Calculated properties

[r2SCAN] CaGaAl (space group C2/m): elastic constant C11 = 113 GPa, elastic constant C12 = 22.7 GPa, elastic constant C13 = 28.2 GPa, elastic constant C22 = 113 GPa, elastic constant C23 = 42.4 GPa, elastic constant C33 = 94.8 GPa
[r2SCAN] Y4Ni4In (space group C2/m): imaginary part of the interband dielectric function at 3 eV = 11, imaginary part of the interband dielectric function at 5 eV = 5.0